Calculations on HfN (100) on HfC (100) with r²SCAN+rVV10 yield a work of separation W_sep of 4.56 J/m2, a shortest nearest-neighbour distance across the interface of 2.22 Å and a contact potential difference Φ(HfN) − Φ(HfC) of -1.90 eV. Calculations on YGa2 (11-20) on Ni2B (110) with r²SCAN+rVV10 yield a work of separation W_sep of 4.10 J/m2, a shortest nearest-neighbour distance across the interface of 2.27 Å and a contact potential difference Φ(YGa2) − Φ(Ni2B) of -0.32 eV. Calculations on AgInSe2 (101) on ZnPdF6 (01-12) with r²SCAN+rVV10 yield a work of separation W_sep of 0.73 J/m2, a shortest nearest-neighbour distance across the interface of 2.05 Å and an interface dipole of -2.16 eV. With r²SCAN+rVV10, we obtain for CaMnO3 (100) on InTaO4 (110) a work of separation W_sep of 2.09 J/m2, a shortest nearest-neighbour distance across the interface of 1.84 Å and an interface dipole of -0.16 eV. Calculations on the Co (0001)/X2 oxyorthosilicate-type Y2SiO5 (−111) interface with r²SCAN+rVV10 (remark: this method failed a lab check: a work of adhesion's change between two substrates) yield a work of separation W_sep of 1.21 J/m2, an adhesion energy W_ad (capped at twice the metal's surface energy) of 1.21 J/m2 and a contact angle of 122 °. With r²SCAN+rVV10, we obtain for TaTe4 (100) on PtO2 (100) (remark: this method failed a lab check: work of separation) a work of separation W_sep of 1.09 J/m2. With r²SCAN+rVV10, we obtain for the Ga (010)/CrB-type TaB (111) interface a work of separation W_sep of 2.81 J/m2, an adhesion energy W_ad (capped at twice the metal's surface energy) of 2.64 J/m2, a contact angle of 0 ° and an interfacial separation of 1.66 Å. With r²SCAN+rVV10, we obtain for Mg3NF3 (100) on CsHgF3 (100) a work of separation W_sep of 1.37 J/m2, a shortest nearest-neighbour distance across the interface of 1.95 Å and an interface dipole of 0.29 eV.